Calculated properties

compound; symmetry; system; theory; result
IrMn₂Hf₃; P4/mmm, no. 123; Cr on the Mn site, 1 in 8; r²SCAN; "unit cell dimension a 3.193 Å; c lattice constant 9.594 Å; average nearest-neighbor distance at the 8-coordinate dopant site 2.787 Å; volume change per atom 0.835 %"
AgRbO₂; Cmcm, no. 63; -; HSE06; formation enthalpy -0.54 eV per atom